Q: What does DFT (r2SCAN) give for orthorhombic NbPd₂ [Fmmm, orthorhombic]?
A: The Debye temperature derived from elastic moduli is 279.8 K.